First-principles data

With r2SCAN+rVV10, we obtain for the reaction WF6 → WF5* + F* (opening one of the surface's Si-O bonds) on methylated amorphous SiO2 with 2.8 Si-CH3/nm² and 1.4 OH/nm² (model of SiOCH) (simulation cell cross-section 1.45 nm²) (remark: this method missed its lab check on barriers; one patch of a glass that a learned potential made; the slab may have a lower form) a transition-state energy relative to the adsorbed state of 0.98 eV and a TS energy relative to separated reactants of 0.46 eV. Calculations on the reaction Si-H* + PH3 → Si-PH2* + H2 on Si(100)-(2×1), with one H on each dimer atom (1.18 nm² cell) with r2SCAN+rVV10 (remark: this method missed its lab check on barriers) yield a transition-state energy relative to the adsorbed state of 2.12 eV and a TS energy relative to separated reactants of 1.92 eV.